Computed values

single-layer SiSe with the SnS-type structure, geometry optimization started from a polar phase / LDA (remark: not checked against measurements; another form is lower than the polar one) / valence band maximum relative to the vacuum above: -4.017 eV / conduction band minimum relative to the vacuum above: -3.690 eV
single-layer TiOCl2 with the NbOI2-type structure, geometry optimization started from a polar phase / r2SCAN+rVV10 (remark: not checked against measurements; another form is lower than the polar one) / valence band maximum relative to the vacuum above (at 0.50 of the way from Γ to X): -8.018 eV / conduction band minimum relative to the vacuum above (at Γ): -5.638 eV